When an initially pristine (10-10) surface of β-Si3N4 in which 4.5 nitrogen atoms per nm² have each been exchanged for 3 Cl (1.32 nm² slab cell) is calculated with HSE06//r2SCAN+rVV10 (remark: a rebuilt layer, which a real surface needn't reach), the valence band maximum of the slab's upper half relative to vacuum is -7.96 eV and the local LUMO energy in the slab's upper half (vacuum level as zero) is -2.23 eV.
We ran LDA on wurtzite ZnO co-doped with Li (25% of cation sites) and In (25% of cation sites) (fully relaxed Zn24Li12In12O48 supercell, one special quasi-random structure) (remark: not checked against measurements; the gap is narrow, which makes responses unsure) and found that its thickness-mode electromechanical coupling coefficient kt² is 19.0 %.
We ran LAK on r2SCAN geometries on a Ga atom (bonded to 4 O; 2.95 Å from the defect) at interstitial H (charge +1; as a hydroxyl; nearest metals Zn at 2.5 Å, Zn at 2.5 Å, In at 2.7 Å, Ga at 2.9 Å and Zn at 3.0 Å) in amorphous indium gallium zinc oxide with an atomic ratio of In:Ga:Zn = 1:3:6 (remark: such values missed their lab check; a learned potential made the glass; the structure isn't a minimum in HSE06) and found that its NQCC C_Q for Ga-71 is 11.7 MHz.
When off-center F_Cu in tetragonal CuAl2 (I4/mcm) is calculated with r²SCAN, the relaxation volume in a 192-site supercell is 5.2 Å³, the d_min(defect–Al) is 1.81 Å and the distance of the F defect atom from the centre of its site is 1.48 Å.
When HF2⁻-induced rupture of the Si–C bond of Si(OH)2F-CH2SiH3 (a molecular model of SiC or SiCO) in aqueous media (microsolvated by 3 extra waters, 1 mol/L etchant, associative route) is calculated with PBE0-D3(BJ)/SMD//B3LYP-D4 (remark: this method missed its lab check; the change with temperature is unreliable), the log10 of the reaction rate per bond in 1/s from the Eyring equation at 80 °C with 1 M etchant is -9.4.
When MoO2Cl2 adsorbed on the Mo(110) surface precovered with 3.6 × 10^14 C2H5/cm² (slab cell with a surface area of 1.12 nm²) is calculated with optB88-vdW//rev-vdW-DF2 (remark: the same calculation in rev-vdW-DF2 missed its lab check on clean surfaces; it may split as it lands), the adsorption energy ΔE_ads (exothermic negative) is -4.60 eV and the E_ads − E_ads(clean surface), positive if weaker is 0.34 eV.
When an O atom (bonded to 2 In and 1 Ga at 1.92 to 2.17 Å) in amorphous indium gallium zinc oxide with an atomic ratio of In:Ga:Zn = 1:1:2 (undefected host, quenched structure no. 2) is calculated with LAK on r2SCAN geometries (remark: such values missed their lab check; a learned potential made the glass; the sign means little, as η is near 1), the ¹⁷O C_Q is -3.28 MHz.
We ran r2SCAN + Landauer transport on Mn at the Σ11 (113)[1-10] symmetric tilt grain boundary in fcc Cu (substituting for Cu, 3.14 solute atoms per nm²) (remark: this method missed its lab check on pure metals' clean boundaries; what a magnetic solute adds depends strongly on the functional; may not be converged) and found that its spin-up specific resistance is 0.143 fΩ m² and its specific resistance for spin-down electrons is 0.580 fΩ m².
When substitutional Tc on the Ga site in CuAu-type In₀.₅Ga₀.₅As (total magnetic moment 1 μB for q = +1 and 0 μB for q = 0) is calculated with HISS (remark: such values missed their lab check), the PL band width W(0 K) for electron capture by the +1 state is 0.10 eV and the FWHM at 0 K of the luminescence from hole capture by a centre of charge 0 is 0.10 eV.
We ran B2GP-PLYP-D3(BJ)//ωB97X-D3(BJ) on the gas-phase dissociative ionization e⁻ + Ir(NMe2)3 → Ir(NMe2)2 + NMe2⁺ + 2 e⁻ (remark: not checked against measurements; a ground state's spin is unsure; the ion is taken intact, though it has a lower isomer) and found that its thermodynamic threshold energy at 0 K is 11.96 eV.
We ran RPBE ΔSCF on r2SCAN+rVV10 geometries on a C atom (in C10H9Ru; bonded to 2 C and Ru, and to Ru of the surface) of reacted RuCp2 (split into C10H9Ru (on Al and Ru) and H (on Ru)) on bare RuAl(110) (coverage 1.00 per nm²) (remark: not checked against measurements; other products may be lower) and found that its binding-energy shift ΔE_B of the C 1s level from that of C bound to H, 2 C and Ru in gaseous Cp2Ru after addition of the adsorbate-free surface's work function φ is -0.98 eV.
We ran r2SCAN+rVV10 on HCl on hydroxylated monoclinic ZrO2(001) with 7.5 bridging OH per nm² (molecular adsorption, coverage 0.93 nm⁻²) (remark: at best metastable, as a reacted form is lower in r2SCAN+rVV10) and found that its shortest Cl(adsorbate)-Zr(surface) bond length is 3.15 Å, its smallest H-acceptor separation among adsorbate-donated Cl-H···O hydrogen bonds is 1.74 Å and its largest Δd(Cl-H) on adsorption is 0.055 Å.
When the reaction O-H* + Ru(C6H6)(chd) → O-Ru(C6H6)(chd·H)* (Ru(C6H6)(chd) = (benzene)(1,3-cyclohexadiene)ruthenium) on amorphous Al2O3 with 7.2 OH per nm² (1.11 nm² cell) is calculated with r2SCAN+rVV10 (remark: this method missed its lab check on barriers; a lower path may exist; one patch of a glass that a learned potential made; other bonds change too; the slab has a lower form), the E_TS − E(separated reactants) is -0.15 eV.
When zb-Al0.67Sc0.33N with 12.5% of the cations replaced by Mg and 4.17% of the N sites left vacant for charge compensation (fully relaxed Al26Sc16Mg6N46 supercell, one special quasi-random structure) is calculated with PBEsol (remark: not checked against measurements), the unit-cell dimension a is 4.596 Å.
When hydrogen interstitial close to the amorphous HfO2/amorphous InGa3Zn2O8 interface (within amorphous InGa3Zn2O8, 0.6 Å off interface 2, attached to 1 O in charge state q = +1, to 1 Ga and 1 Hf in charge state q = -1) is calculated with r²SCAN (remark: one site in one model; one charge is only metastable; the glass itself may hold the carrier; the same calculation in HSE06 missed its lab check), the +1/-1 CTL referenced to the VBM of amorphous InGa3Zn2O8 is 2.33 eV.
We ran scalar-relativistic LDA on an isolated pair of neutral Ti and Ir atoms (lowest electronic state found, relative to the separate atoms) (remark: not checked against measurements) and found that its interatomic potential at 0.7 Å is 671.8 eV, its interatomic potential at 0.8 Å is 380.3 eV and its interatomic potential at 0.9 Å is 219.5 eV.
When C on O's site in monoclinic HfO2 (P21/c) (threefold O site, charge +4, C relaxed off the site, like an interstitial beside a vacancy, no free-carrier scattering, 1e20 defects/cm³, averaged over directions) is calculated with r2SCAN + T-matrix and Boltzmann transport (remark: this method missed its lab check on dopants that give free carriers; the host's anharmonic force constants fit less well than usual), the LTC at 300 K with the defect modelled solely by its mass difference ΔM is 13.0 W m⁻¹ K⁻¹.
We ran harmonic transition-state theory on rev-vdW-DF2 on NH3* → NH2* + H* on the Ni/Si-terminated NiSi(010) surface (lattice parameters b < a < c) (remark: this method missed its lab check on barriers) and found that its log10 of the forward rate coefficient in s⁻¹ at 200 °C is 7.9, its log10 of the forward rate coefficient in s⁻¹ at 300 °C is 8.7, its log10 of the forward rate coefficient in s⁻¹ at 400 °C is 9.3, its log10 of the reverse rate constant in s⁻¹ at 300 °C, per site at unit coverages is 5.5 and its log10 of the reactive sticking coefficient at 300 °C is 0.0.
We ran r²SCAN on Sr-substituted m-phase Hf0.5Zr0.5O2 (P21/c) with a Sr cation fraction of 3.12% and a compensating O-vacancy fraction of 1.56% (epitaxially strained to the (001) plane of the polar phase at +3% biaxial strain, in its own lowest-energy orientation, single Zr16Hf15SrO63 SQS) (remark: not checked against measurements) and found that its shortest axis of the pseudocubic unit cell is 5.124 Å, its intermediate-length cell edge in the pseudocubic setting is 5.209 Å and its longest edge of the pseudocubic cell is 5.436 Å.
When orthorhombic Ba2Bi3 (Immm) (r2SCAN-relaxed structure, a < b < c) is calculated with LAK (remark: without dispersion, so weakly bound layers or chains may lie too far apart), the Sharvin conductance per unit area through the (001) plane is 0.0698 ×10¹⁵ S/m², the Sharvin conductance per unit area through the (100) plane is 0.214 ×10¹⁵ S/m², the Sharvin conductance per unit area through the (010) plane is 0.448 ×10¹⁵ S/m², the Sharvin conductance per unit area through the (110) plane is 0.309 ×10¹⁵ S/m², the Sharvin conductance per unit area through the (101) plane is 0.199 ×10¹⁵ S/m² and the Sharvin conductance per unit area through the (011) plane is 0.362 ×10¹⁵ S/m².
We ran r2SCAN+rVV10 on the reaction Cl* + H* → HCl(g) (recombinative desorption) at neighbouring atoms of two dimers in one row (Ge-Cl and Ge-H) on otherwise clean Ge(001)-2x1 strained in plane by −1.5% (in-plane supercell area 2.48 nm²) (remark: this method missed its lab check on barriers) and found that its E_a is 1.34 eV, its activation energy of the reverse reaction starting from the adsorbed products is 0.00 eV and its max(E_j − E_i) over all states i and later states j of the reaction path, including the desorbed state is 1.75 eV.
We ran PBE0-D3(BJ)//ωB97X-D3(BJ) on gaseous Si(allyl)F3 (name: (allyl)trifluorosilane) (remark: not checked against measurements) and found that its vertical ionization energy is 9.94 eV and its adiabatic ionization energy is 9.37 eV.
When the gas-phase dissociative electron attachment e⁻ + PCl2(NHtBu) → PCl2 + NHtBu⁻ is calculated with PBE0-D3(BJ)//ωB97X-D3(BJ) (remark: not checked against measurements), the thermodynamic threshold energy at 0 K is 2.57 eV.
We ran RPBE on the Al adatom on the Zr-terminated (10-10) surface of P6/mmm Zr4Al3 (ideal surface with the energetically preferred termination) (remark: not checked against measurements; uses lower magnetic states in which it wasn't relaxed) and found that its E_f^eff at 300 °C (relative to stoichiometric bulk) is 0.63 eV.
When La4Al5Br2 (Cmmm) (r2SCAN structure, axes c < a < b) is calculated with HSE06, the (ρ₀λ)_a, constant mean free path is 76.6 ×10⁻¹⁶ Ω m², the ρ₀λ product along b (constant mean free path approximation) is 66.0 ×10⁻¹⁶ Ω m², the ρλ along the c axis at constant λ is 36.0 ×10⁻¹⁶ Ω m² and the ρ×λ figure of merit (constant mean free path, from the isotropic average of the conductivity tensor) is 53.6 ×10⁻¹⁶ Ω m².
When substitutional lanthanum on an tungsten site in a-W2N (averaged over the different sites) is calculated with PBEsol on r2SCAN geometries (remark: not checked against measurements; a learned potential made the glass; only 1 site gave a value; sites were chosen for an easy hop of the host's atom), the solute–vacancy binding energy for an adjacent W vacancy (positive = attraction) is 1.41 eV.
We ran B2GP-PLYP-D3(BJ)//ωB97X-D3(BJ) on the gas-phase dissociative ionization e⁻ + GaMe2(O2CH) → GaMe(O2CH) + CH3⁺ + 2 e⁻ (remark: not checked against measurements) and found that its thermodynamic threshold energy at 0 K is 13.07 eV.
When the reaction SiClI* → SiI* + Cl* on Si-terminated ZrSi2(021) (axes c < a < b) is calculated with RPBE//rev-vdW-DF2 (remark: not checked against measurements), the reaction energy E_rxn, non-interacting separate adsorbates is -0.85 eV.
When a regular Ge-Ge bond near the interface of nitrided GeO2 on Ge(001) (1.1 Å into the Ge from interface 2, total charge +1, reaction: Ge-H-Ge → Ge-Ge + H on a nearby anion) is calculated with HISS (remark: one path at one site in one model; the products have a lower arrangement; not checked against measurements), the back-reaction barrier, E_b,rev is 2.73 eV and the total-energy change from initial to final state is -0.77 eV.
We ran r2SCAN+rVV10 on the reaction Si-N + H2S → Si-SH + H-N of one molecule with one Si-N bond in hydrogenated amorphous silicon nitride (SiN:H) with 20% H (modelled as Si44N62H26) (at one 1.75 Å bond picked as typical, with the attacked Si bonded to 4 N, and the leaving N to 3 Si at angles of 112° and 124° to the bond, before the molecule comes) (remark: the glass is a bond-switching model) and found that its attacked-Si Bader charge is 3.09 e and its Bader charge on the leaving N atom is -2.28 e.
We ran HISS on defect complex of N_O and F near the interface of amorphous Al2O3 on amorphous InGaZnO4 (distance from interface 1 into the amorphous InGaZnO4: 6.5 Å) (remark: one site in one model; a metastable level in HSE06; includes a wider rearrangement of the stack; the same calculation in HSE06 missed its lab check) and found that its +2/+1 CTL referenced to the VBM of amorphous InGaZnO4 is 2.47 eV.
When wurtzite Zn0.67Mg0.33O with Be on 8.33% of the cation sites (stress-free, one quasi-random Zn28Mg16Be4O48 cell) is calculated with r2SCAN+rVV10, the density is 4.657 g/cm^3, the effective polar phonon wavenumber perpendicular to c is 450 1/cm and the effective polar phonon frequency parallel to c is 422 1/cm.